{"formula": "gaseous CrCp(CO)(NO)⁺", "case": "doublet, cation of: carbonyl(cyclopentadienyl)(nitrosyl)chromium", "xc": "PBE0-D3(BJ)//ωB97X-D3(BJ)", "remark": "the quartet is spin-contaminated, so the true gap may differ much; a ground state's spin is unsure", "electronic energy of the quartet relative to the doublet [eV]": -0.06}